Simulation summary

| Compound | Space group | System | Method | Result |
|---|---|---|---|---|
| Ba3Zn7O10 | Pnnm | - | r2SCAN | crystal density 6.27 g/cm³; E$_{compound}$ − E$_{competing}$ phases 38 meV per atom; E$_{coh}$ 4.21 eV/atom |
| BaTiSi2O7 | P4bm | - | r2SCAN | enthalpy of formation -3.22 eV/atom |
| Mg$_4$HgCd$_3$Zn$_4$As$_8$ | C2/c | - | HSE06 | calculated band gap E$_g$ 0.81 eV |
| Li$_2$VO$_3$ | C2/c | - | r2SCAN+U | atomic volume 8.6 Å³/atom |
| Al2WCN2 | P3m1 | - | r2SCAN | crystal density 7.33 g/cm³; E$_{compound}$ − E$_{competing}$ phases 344 meV per atom; E$_{coh}$ 6.19 eV/atom; Fermi-level density of states 0.20 per eV per atom |
| HfSnO$_4$ | Cmmm | temperature: 300 | Boltzmann equation in r2SCAN | directionally averaged lattice thermal conductivity κ$_L$ at 300 K from the r2SCAN phonon BTE 32.87 W/m·K; κ$_{lat}$ along the lowest-conductivity axis (T = 300 K, r²SCAN) 25.3 W/m·K; max/min LTC anisotropy at 300 K (DFT-r2SCAN + BTE) 1.84; average relative linewidth ⟨Γ/ω⟩ at 300 K from the r2SCAN phonon Boltzmann equation 1.04 %; fractional contribution of intermode tunnelling to κ$_{ph}$ at T = 300 K from the phonon Boltzmann equation in r2SCAN 0.95 % |
| Be$_2$Si$_2$C$_3$ | P4$_2$/nmc | - | r2SCAN | atomic volume 8.8 Å³/atom |
| Tl$_2$PdAs$_4$Se$_8$ | Cm | - | HSE06 | calculated lowest direct bandgap 1.70 eV; calculated SOC-corrected band gap 1.49 eV |
| LiGaTiO$_4$ | Imma | - | r2SCANh | net magnetic moment μ 0.00 μB per atom |
| AlCH | P4/nmm | - | r2SCAN+rVV10 | enthalpy of formation -0.10 eV/atom |
| NaSn2As2 | R-3m | - | r2SCAN | signed spin polarisation of the current (majority +, minority −) 0.00 %; smallest unscreened plasma frequency for any polarisation direction 1.94 eV; maximum plasma frequency over all directions 2.98 eV; resistivity–mean free path product 34.7 10⁻¹⁶ Ω m²; ρλ figure of merit along the optimum axis 29.2 10⁻¹⁶ Ω m²; worst-axis ρλ product 55.7 10⁻¹⁶ Ω m² |
| La$_2$Si$_3$O$_9$ | P6$_3$/m | - | r2SCAN0 | atomic volume 14.4 Å³/atom |